Calculated properties

We ran r2SCAN+rVV10 with the gap of HSE06, with independent particles on AlInO2 [Pna2_1, no. 33] and found that its film extinction coefficient at 365 nm is 1.21 and its n_film(365 nm) is 3.52.
When Sc4C2S [R-3m, no. 166] is calculated with r2SCAN, with independent particles, the film extinction coefficient at 365 nm is 1.63 and the n_film(365 nm) is 2.73.
When NdAgHg [P-6m2] is calculated with r2SCAN+rVV10, with independent particles, the film extinction coefficient at 365 nm is 2.32 and the n_film(365 nm) is 1.64.
When AlNi3O6 [P-3m1, no. 164] is calculated with r2SCAN, with independent particles, the film extinction coefficient at 365 nm is 1.17 and the n_film(365 nm) is 2.19.
When Hg3Se2S [Cc] is calculated with r2SCAN+rVV10, with independent particles, the film extinction coefficient at 365 nm is 1.23 and the n_film(365 nm) is 2.35.
When Y4Pd2InGe4 [C2/m] is calculated with r2SCAN, with independent particles, the film extinction coefficient at 365 nm is 2.62 and the n_film(365 nm) is 2.62.
When Au3Sr7 [P6_3mc, no. 186] is calculated with r2SCAN, with independent particles, the film extinction coefficient at 365 nm is 1.33 and the n_film(365 nm) is 0.56.
When V2FeAgO7 [P-1, no. 2] is calculated with r2SCAN+U with the gap of HSE06, with independent particles, the film extinction coefficient at 365 nm is 0.19 and the n_film(365 nm) is 2.65.
When InAg6Mg2 [P4_2/mnm, no. 136] is calculated with r2SCAN, with independent particles, the film extinction coefficient at 365 nm is 2.76 and the n_film(365 nm) is 0.86.
We ran r2SCAN+rVV10, with independent particles on BiAu2Ca3 [Pnma, no. 62] and found that its film extinction coefficient at 365 nm is 2.14 and its n_film(365 nm) is 1.98.
When SbSiTe3 [R-3] is calculated with r2SCAN with the gap of HSE06, with independent particles, the film extinction coefficient at 365 nm is 3.59 and the n_film(365 nm) is 2.91.
When Ag3BiTe3 [R-3] is calculated with r2SCAN with the gap of HSE06, with independent particles, the film extinction coefficient at 365 nm is 3.20 and the n_film(365 nm) is 1.81.
We ran r2SCAN, with independent particles on AlMn6Si [P4/mmm, no. 123] and found that its film extinction coefficient at 365 nm is 2.78 and its n_film(365 nm) is 2.68.
When Sc4LiSe5S [C2/m, no. 12] is calculated with r2SCAN, with independent particles, the film extinction coefficient at 365 nm is 1.51 and the n_film(365 nm) is 3.05.
When ZrTi3N4 [Cmmm] is calculated with r2SCAN, with independent particles, the film extinction coefficient at 365 nm is 0.80 and the n_film(365 nm) is 2.14.
When SnLa2Se [I4_1/amd, no. 141] is calculated with r2SCAN, with independent particles, the film extinction coefficient at 365 nm is 1.64 and the n_film(365 nm) is 2.36.